[r2SCAN meta-GGA] Al3PAs2 (space group Imm2), on the lattice of Ga3PAs2: hole mass (harmonic mean over directions) = 0.301 m_e
[PET-OMat-S (machine-learned potential)] AgLi3Nd2 (space group R-3m), [0001] axis strained by +3%, remaining dimensions unchanged: energy relative to the unstrained cell = 2.677 meV/atom, uniaxial stress, positive in tension = 1.154 GPa
[r2SCAN meta-GGA] KLaTi2O6 (space group P4/mmm), on the lattice of KLaHf2O6: mean distance to the nearest neighbour = 2.202 Å, mean distance from the Ti site to its 6 nearest neighbours = 2.055 Å
[r2SCAN meta-GGA] SnGeSi2O8 (space group Immm), -2% uniaxial strain along [100]: mean electron mass = 0.35 electron masses
[rigid-ion Morse (force field)] Al2O6SrZr (space group P4/mmm): volume = 10.2 Å³ per atom
[HSE06 hybrid DFT] In2SSe2 (space group P-3m1), (0001) biaxial strain, ε = -1%: computed smallest direct gap = 1.269 eV
[PBE+D3(BJ)] S3SeSnZr (space group P3m1), uniaxial [1-100] strain of +0.75% (remark: doubtful): mean electron mass = 0.44 electron masses
[DFT (PBE)] Al3InN4 (space group Pm-3m), at 6 GPa: mean electron mass = 0.37 electron masses
[PET-OMat-S (machine-learned potential)] InAu2As2P (space group P3m1): energy of formation = 0.11 eV per atom
[PBE+D3] AlGaIn2O6 (space group P-6m2), [0001] axis strained by +2.4%, remaining dimensions unchanged: computed band gap = 1.71 eV
[DFT-LDA] wurtzite silicon carbide: computed band gap = 2.19 eV [measured: band gap 3.2 eV (2H)]
[DFT (PBE)] FeWSn2 (space group P21), +1.6% biaxial strain in the (010) plane: volume = 18.5 Å³ per atom